Simulation summary

DFT-r2SCAN predicts that hexagonal BFe2Ir3 (P6_3/mmc, No. 194) has a density of 15.55 g/cm³, an energy above competing phases of 59 meV/atom, a cohesive energy of 6.31 eV/atom and a states at Fermi level of 0.48 per eV per atom.
r²SCAN+rVV10 predicts that orthorhombic Ag3As5Ru2 (Cmc2_1, No. 36) has a density of 8.50 g/cm³, an energy above competing phases of 129 meV/atom, a cohesive energy of 3.97 eV/atom and a states at Fermi level of 0.31 per eV per atom.